- BiMg3As2P (Pnma): r2SCAN+rVV10 magnetic moment 0.00 μB/atom
- Mg3GeO5 (Cmcm): r²SCAN mass density 4.33 g/cm3, E_compound − E_competing phases 137 meV atom⁻¹, cohesive energy Ec 5.10 eV per atom
- Mn3V2Ge (P-3m1): r²SCAN V/N 13.6 Å³/atom
- RuCrY (Imma): r²SCAN enthalpy of formation -0.11 eV per atom
- RuBa2O6 (Fm-3m): r²SCAN V/N 15.1 Å³/atom
- V3ScCa4O12 (Ia-3): r²SCAN mass density 3.58 g/cm3, E_compound − E_competing phases 13 meV atom⁻¹, cohesive energy Ec 6.17 eV per atom, N(EF) 0.43 per eV per atom
- Mg2SrGe (Pnma): r²SCAN magnetic moment 0.00 μB/atom
- ZnGeC (P-1): r²SCAN mass density 5.04 g/cm3, E_compound − E_competing phases 55 meV atom⁻¹, cohesive energy Ec 4.27 eV per atom, N(EF) 0.11 per eV per atom
- CaBa3H7 (Cmcm): r²SCAN V/N 20.5 Å³/atom
- Cu6Mo (P-1), spin polarisation off: r²SCAN V/N 12.2 Å³/atom
- Ru2Mn (Cmcm): PBEsol magnetic moment 0.00 μB/atom
- Ba2Cs2OTe2 (I4/mmm): derived from G₀W₀@HSE06 G₀W₀ quasiparticle gap opening relative to HSE06 1.12 eV
- MgAl2C4N8 (R-3m): HSE06 calculated VBM–CBM gap 3.25 eV
- ZnNi5(100) surface (Pmmn): r²SCAN surface energy per unit area 2.18 J/m^2
- Hf3Si5 (Cmcm), spin polarisation off: r²SCAN mass density 8.58 g/cm3, cohesive energy Ec 5.94 eV per atom, N(EF) 0.198 per eV per atom
- Au4YP2F (Cmmm): r2SCAN+rVV10 enthalpy of formation -0.83 eV per atom